DFT results

crystal  symmetry  theory  hole density of states mass [m_e]  effective density of valence states at 300 K [per cm³]  distance to the next valence band [eV]
orthorhombic Ba(NH₃)₂(BH₄)₂  Pnc2  r2SCAN+rVV10  7.3  4.9e+20  0.00